Simulation summary

Formula & System & Method & Remark & VTE at which both polarities are equally favorable in energy (first-order estimate) [V] \\
\hline
(001)-oriented SrRuO3/P4mm-PbTiO3/SrRuO3 heterostructure with RuO2-terminated electrodes under short-circuit boundary conditions & 17 cation planes thick, ending in PbO, cubic perovskite SrRuO3 strained to fit the film, abrupt single-domain model, with Ba in place of all the outermost cations at its top interface & r²SCAN+rVV10 & not checked against measurements; carriers spilled into the film in r2SCAN+rVV10, so barriers and fields reflect a pinned band edge, not the interface & 0.02 \\